crystal, symmetry, system, theory, remark, result
Al2TiS4, P31m, -, r2SCAN+rVV10, -, energy of formation -1.3 eV/atom
Cr2B, I4/mcm, "(103) surface, no spin", DFT-r2SCAN, -, surface energy 3.9 J/m2
Ba2Sr4ReTc5O18, I4/mmm, -, DFT-HSE06, -, net moment 0.0 μB/atom
TiRu3O8 (010) surface, No. 71, -, DFT-r2SCAN, -, surface energy 1.0 J/m2
MnAl2Sn, P4/mmm, -, DFT-r2SCAN, -, density 5.26 g/cm³; energy above competing phases 300 meV/atom; cohesive energy 3.32 eV/atom; states at Fermi level 0.44 per eV per atom
HoCCl6, P21/m, -, r2SCAN+rVV10, 4f levels left out, computed band gap 4.1 eV
YVS3, C2/m, -, r2SCAN+rVV10, the magnetic order is undecided, largest atomic moment 1.69 μB; magnetisation 0.22 T; lead of parallel spins over the best other order 0.4 meV per magnetic atom
Zn3CoTe5, Pm, -, r2SCAN+rVV10, -, energy of formation -0.4 eV/atom
NaCdInBi2 (001) surface, No. 10, -, r2SCAN+rVV10, -, surface energy 0.3 J/m2
Zr2CoRh5, No. 123, "double counting: fixed, bands: r2scan, kelvin: 600", r2SCAN+DMFT at 600 K with a fixed double counting, -, "magnetic ions' share of the states at the poorer edge of the gap by DMFT, taken as 0 if there is no gap or a wide band sets it 0.00 %"
Ag3ZrNbS5, No. 1, -, r2SCAN+rVV10, -, density 5.56 g/cm³; energy above competing phases 27 meV/atom; cohesive energy 4.69 eV/atom; states at Fermi level 0.10 per eV per atom
Heusler Cu2ZrAl, -, -, DFT-r2SCAN, -, net moment 0.0 μB/atom